Simulation summary

orthorhombic PdSr<sub>3</sub>P<sub>4</sub> (Immm, orthorhombic), (010) surface plane, 13.6 Å thick; HISS; calculated electronic band gap: 0.0 eV